Computed values

Task: estimate the PBE result for the (11-20) surface of HfWC [P3m1] (6.2 Å film) (remark: doubtful: it includes the strain energy of another functional's geometry).
Answer: surface energy per unit area 2.98 J/m2

Experiment gives MgO (Fm-3m) a mean surface energy of 1 J/m² (298 K, in vacuum or inert gas).
Q: What does PET-OMAD-S (machine-learned potential) give for a (110) slab of zinc blende MgO (11.2 Å slab)?
A: The surface energy per unit area is 1.44 J/m2.

Task: estimate the PET-OMAD-S+D3(BJ) (machine-learned potential) result for a (11-20) slab of Al5P3As2 [R3m, #160] (3.9 Å slab).
Answer: surface energy per unit area 1.01 J/m2

Task: estimate the r2SCAN+D3(BJ) result for a (010) slab of Ga2GeSiO7 [Cm, #8] (8.1 Å slab).
Answer: surface energy per unit area 1.65 J/m2

Task: estimate the PBEsol result for a (11-20) slab of Sn2STe [R-3m, #166] (8.5 Å slab).
Answer: surface energy per unit area 0.29 J/m2

Q: What does PBE give for the (101) surface of theta-Al2Cu [I4/mcm] (3.8 Å film)?
A: The surface energy per unit area is 1.14 J/m2.

Q: What does PBE give for a (010) slab of Y2ScNbO7 (yttrium scandium niobium oxide) [Cm, #8] (9.6 Å slab)?
A: The surface energy per unit area is 1.16 J/m2.

Task: estimate the PBE+D3 result for a (100) slab of Mg3Zn2O5 (magnesium zinc oxide) [C2/m, #12] (8.7 Å slab) (remark: doubtful: it includes the strain energy of another functional's geometry).
Answer: surface energy per unit area 2.93 J/m2

Q: What does RPBE give for a (100) slab of WMoSi4 (tungsten molybdenum silicide) [C2/m, #12] (15.6 Å slab) (remark: doubtful: it includes the strain energy of another functional's geometry)?
A: The surface energy per unit area is 2.40 J/m2.

Q: What does LDA give for a (100) slab of In2GaP3 (indium gallium phosphide) [Imm2, #44] (4.0 Å slab)?
A: The surface energy per unit area is 0.68 J/m2.

Q: What does PBE+D3(BJ) give for a (010) slab of CdHgZnS3 (cadmium mercury zinc sulfide) [Imm2, #44] (7.9 Å slab) (remark: doubtful: it includes the strain energy of another functional's geometry)?
A: The surface energy per unit area is 0.60 J/m2.

Task: estimate the PBEsol result for the (001) surface of LuNi4As2 [P42/mnm] (5.6 Å film).
Answer: surface energy per unit area 1.84 J/m2

Q: What does PBE give for a (11-20) slab of HfMoN2 (hafnium molybdenum nitride) [P-6m2, #187] (7.3 Å slab)?
A: The surface energy per unit area is 1.16 J/m2.

Task: estimate the PET-OMat-S (machine-learned potential) result for a (11-20) slab of Cd2SSe [R-3m, #166] (7.8 Å slab).
Answer: surface energy per unit area 0.42 J/m2

In the lab, GaAs (zinc-blende, F-43m) shows a surface energy of 0.86 J/m² ((110) face).
Q: What does PBEsol give for the (10-10) surface of wurtzite GaAs [P63mc] (13.7 Å film)?
A: The surface energy per unit area is 0.62 J/m2.

Task: estimate the rev-vdW-DF2 result for a (010) slab of HfTaNbC3 (hafnium tantalum niobium carbide) [Imm2, #44] (4.5 Å slab) (remark: doubtful: it includes the strain energy of another functional's geometry).
Answer: surface energy per unit area 2.16 J/m2

Task: estimate the vdW-DF-cx result for a (001) slab of rock salt PbTe [Fm-3m, #225] (16.1 Å slab) (remark: doubtful: it includes the strain energy of another functional's geometry).
Answer: surface energy per unit area 0.37 J/m2

Task: estimate the CHGNet 0.3.0 (machine-learned potential) result for a (110) slab of cubic InN (5.3 Å slab).
Answer: surface energy per unit area 0.74 J/m2

Task: estimate the r2SCAN result for a (110) slab of W6C5 (tungsten carbide) [C2/m, #12] (13.1 Å slab).
Answer: surface energy per unit area 2.20 J/m2

Q: What does EAM (force field) give for the (110) surface of AgCuAl2 [P4mm] (7.9 Å film)?
A: The surface energy per unit area is 1.13 J/m2.

Task: estimate the PET-OMat-S+D3(BJ) (machine-learned potential) result for a (010) slab of B5N2P3 [Imm2, #44] (22.2 Å slab).
Answer: surface energy per unit area 2.27 J/m2

In the lab, ZnSe (F-43m) shows a surface energy of 0.6 J/m² ((110) face, fracture energy, fracture experiments).
Q: What does PET-OMat-S (machine-learned potential) give for a (10-10) slab of wurtzite ZnSe (13.8 Å slab)?
A: The surface energy per unit area is 0.27 J/m2.

Task: estimate the LDA result for a (111) slab of CaF2-type NiSi2 (12.4 Å slab) (remark: doubtful: it includes the strain energy of another functional's geometry).
Answer: surface energy per unit area 1.28 J/m2

Task: estimate the EAM (force field) result for the (110) surface of γ-TiAl [P4/mmm] (7.9 Å film).
Answer: surface energy per unit area 1.18 J/m2

Q: What does PW91 give for a (100) slab of Li3PS4 [I-42m, #121] (13.9 Å slab) (remark: doubtful: it includes the strain energy of another functional's geometry)?
A: The surface energy per unit area is 0.45 J/m2.

Q: What does r2SCAN give for the (010) surface of InGaS2Te [Imm2] (11.2 Å film) (remark: doubtful: the cell's symmetry or starting geometry may have kept it from a lower structure)?
A: The surface energy per unit area is 0.68 J/m2.

Task: estimate the SevenNet-0 (machine-learned potential) result for a (001) slab of rutile HfO2 (19.4 Å slab).
Answer: surface energy per unit area 1.77 J/m2

Q: What does PBEsol give for a (110) slab of intermetallic CsRb [Pm-3m, #221] (20.3 Å slab) (remark: doubtful: it includes the strain energy of another functional's geometry)?
A: The surface energy per unit area is 0.08 J/m2.

Q: What does r2SCAN+rVV10+SOC give for the (100) surface of Hf2CSi [Pmn21] (4.8 Å film) (remark: doubtful: it includes the strain energy of another functional's geometry)?
A: The surface energy per unit area is 2.73 J/m2.

Task: estimate the PBE result for the (110) surface of Mn2IrAu [P4/mmm] (4.0 Å film) (remark: not the ground state; doubtful: it includes the strain energy of another functional's geometry).
Answer: surface energy per unit area 1.90 J/m2

Q: What does LAK give for a (11-20) slab of MgSnN2 (magnesium tin nitride) [P3m1, #156] (6.8 Å slab) (remark: doubtful: it includes the strain energy of another functional's geometry)?
A: The surface energy per unit area is 1.46 J/m2.

Q: What does PBE+D3(BJ) give for a (010) slab of MgZn3O4 (magnesium zinc oxide) [Cm, #8] (6.5 Å slab) (remark: doubtful: it includes the strain energy of another functional's geometry)?
A: The surface energy per unit area is 1.37 J/m2.